Simulation summary

When Ga5MgPt4 [Cm, monoclinic] (-1% uniaxial deformation along [001]) is calculated with CHGNet 0.3.0 (machine-learned potential), the atomic volume is 17 Å³/atom. We ran N12 on Pb4Sb2S [I4/mmm, tetragonal] and found that its D(E) averaged from about 0.2 eV below to about 0.2 eV above E_F is 0.294 states/eV per atom. When iron(III) oxychloride [P2/c, monoclinic] is calculated with rVV10, the mean Cl-site bond distance (CN = 2) is 2.370 Å. We ran SCAN+rVV10 on TiSc2CaP4 [P2/m, monoclinic] (remark: doubtful: it includes the strain energy of another functional's geometry) and found that its formation energy is -1.4 eV atom⁻¹. When Bi3SbO2S4 [Cm, monoclinic] (under 1.5 GPa) is calculated with sX-LDA, the calculated band gap is 1.6 eV. When manganese disulphide [P-3m1, trigonal] is calculated with DFT-LDA, the orbital magnetic moment of the most magnetic element is 0.000 μB. When In2Cu2NiAuZr2 [P-4m2, tetragonal] is calculated with DFT (PBEsol), the bulk elastic modulus is 142 GPa. We ran rev-vdW-DF2 on VSn3S2Se6 [P3m1, trigonal] and found that its formation energy is -0.4 eV atom⁻¹. We ran HSE06 hybrid DFT on ilmenite-type lithium metaniobate [R-3, rhombohedral] and found that its calculated smallest direct gap is 5.618 eV. Experimentally, LiNbO3 (R3c) has a smallest direct gap of 3.8 eV (single crystal, optical absorption). When Cu2TiScSi2 [P2_1/m, monoclinic] is calculated with r2SCAN meta-GGA, the mean Ti-site bond distance (CN = 16) is 2.949 Å. We ran PET-MAD-S 1.6 (machine-learned potential) on Mo2TaN3 [R32, rhombohedral] and found that its atomic volume is 10 Å³/atom. When C2H4N2Te2 [P2_1/c, monoclinic] is calculated with rVV10, the atomic volume is 16 Å³/atom.